Computed values

Crystal, Space group, System, Method, Workfunction [eV]
RhNiCu4, P4/mmm, "(110) surface, 5.4 Å film", PBEsol, 4.9